[r2SCAN] As4Ca3Pt4 (#47): spectral position of the reflectivity minimum = 420 nm, reflectance R(λ_dip) = 35 %
[r2SCAN] F6Na2Y (#189): bare plasma frequency ωpl = 0.85 eV, Fermi velocity vF (rms) = 0.61 ×10⁵ m/s, product of resistivity and mean free path = 45.4 ×10⁻¹⁶ Ω m², minimum plasma energy ħω_p = 0.56 eV, largest principal plasma frequency = 1.24 eV, product of resistivity and electron mean free path along the most favourable axis = 24.0 ×10⁻¹⁶ Ω m²